VTlBa2O6 [R-3, rhombohedral]; r2SCAN meta-GGA (remark: doubtful); energy of formation -2.4 eV per atom
ordered Hf0.5Zr0.5TiFeRu [P-4m2, tetragonal]; DFT (PBEsol); bulk modulus 204 GPa
CaZn7O12 [Im-3], +3% biaxial strain in the (001) plane; vdW-DF; density of states within about 0.4 eV of the Fermi level 0.920 states/eV per atom
Fe3Cu [P63/mmc]; DFT (PBEsol); energy of formation 0.2 eV per atom
SiMnSe4 [C2/m]; PBEsol+DMFT; largest lasting moment of a d shell in the paramagnet 3.098 μB; largest instantaneous moment of a d shell 3.338 μB
Al6W2Ti [C222, orthorhombic]; PBEsol+DMFT; largest lasting moment of a d shell in the paramagnet 0.358 μB; largest instantaneous moment of a d shell 1.673 μB; mass enhancement of the quasiparticles 1.126
Ni4PdCo2Mn [Pmmm, orthorhombic]; DFT (PBEsol); volume 11 Å³ per atom
ordered Sn0.5Ge0.5O2 [Cmmm, orthorhombic]; DFT-LDA; bulk modulus 235 GPa
AuSrAs [P6_3/mmc, hexagonal], keeping the SrAuP lattice; PET-OMat-S (machine-learned potential); shear modulus (Hill average) 36.61 GPa; Young's modulus (Hill average) 94.74 GPa; elastic constant C11 164.9 GPa; elastic constant C12 85.76 GPa; elastic constant C13 38.27 GPa; elastic constant C33 89.34 GPa
YLaO3 [R-3, rhombohedral], +1.5% biaxial strain parallel to (11-20), zero out-of-plane strain; r2SCAN meta-GGA; mean electron mass 0.61 electron masses
cubic antiperovskite Ca3GeO [Pm-3m, cubic], pressure: 2 GPa; r²SCAN-L; onset of strong absorption (10 per μm) 1.034 eV; reflectance at 589 nm 34.91 %; refractive index at 589 nm 3.295; extinction coefficient at 589 nm 1.342; refractive index at 193 nm 1.197; extinction coefficient at 193 nm 1.436
CaAl2As2 [P63/mmc]; evGW0@r²SCAN; calculated band gap 1.0 eV
Al5TaTi4 [P4/mmm, tetragonal], -1.6% (001) biaxial strain; EAM (force field) (remark: doubtful: it relaxed to a cell whose proportions differ from the given one's by over 8%); volume 17 Å³ per atom
Al6C3N2 [R-3m], -1% uniaxial strain along [1-100]; HSE06 hybrid DFT; calculated smallest direct gap 1.201 eV
B3AlP4 [Amm2, orthorhombic]; r²SCAN+SOC; calculated smallest direct gap 0.870 eV
Co7Ge3Si [P-6m2, hexagonal]; r2SCAN meta-GGA; density of states within about 0.4 eV of the Fermi level 0.848 states/eV per atom; spin polarisation near the Fermi level -44.90 %; largest spin moment on one atom 1.753 μB
SnAu4Ca [F-43m, cubic]; revTPSS; energy of formation -0.4 eV per atom
ordered Cd0.8Mg0.2S0.8Te0.2 [Imm2, orthorhombic]; PET-OMAD-S (machine-learned potential); bulk modulus 55 GPa
BaSiO3 [Pm-3m, cubic], keeping the SrSiO3 lattice; WC; hole mass (harmonic mean over directions) 0.666 m_e
Ir8Ag [I4/mmm]; PET-OMat-S (machine-learned potential); energy of formation 0.4 eV per atom
AlYO2S [P4mm, tetragonal]; r2SCAN meta-GGA; energy of formation -3.1 eV per atom
Ru2MoNb3 [P4/mmm, tetragonal], +1% (001) biaxial strain; BEEF-vdW; density of states within about 0.2 eV of the Fermi level 0.848 states/eV per atom; energy relative to the unstrained cell 3.434 meV/atom; mean in-plane stress, positive in tension 3.732 GPa
Mg3BeS4 [I-42m, tetragonal]; vdW-DF2; calculated smallest direct gap 3.545 eV
HfCo2NiO6 [R3, rhombohedral], +0.8% (0001) biaxial strain; r2SCAN meta-GGA; largest spin moment on one atom 2.782 μB; energy relative to the unstrained cell 1.404 meV/atom; mean in-plane stress, positive in tension 2.781 GPa
ZnO [P3m1, trigonal]; vdW-DF3-opt1; mean electron mass 0.12 electron masses [measured: ZnO (wurtzite, P63mc): electron mass = 0.24 m_e]
Zn2HgSeTe2 [C222, orthorhombic]; DFT (PBEsol); volume 25 Å³ per atom
LaClAt2 [R3m], +2% biaxial strain in the (0001) plane; TASK; hole mass (harmonic mean over directions) 0.658 m_e
C22H24S2 [P-1, triclinic]; r²SCAN+D3(BJ); calculated smallest direct gap 2.832 eV
NiCoW2Nb4 [R-3m, rhombohedral], +2% (0001) biaxial strain; r2SCAN meta-GGA; volume 16 Å³ per atom
BiRbCl6 [R-3m, rhombohedral]; r2SCAN meta-GGA (remark: doubtful); hole mass (harmonic mean over directions) 1.795 m_e
NiFeMo6Nb8 [Fmmm, orthorhombic], pressure: 9 GPa; DFT (PBEsol); density of states within about 0.4 eV of the Fermi level 0.755 states/eV per atom
BiCuBaS3 [P2_1/m, monoclinic], +1.5% strain along the [010] axis, no transverse cell relaxation; DFT (PBEsol) (remark: doubtful); hole mass (harmonic mean over directions) 1.516 m_e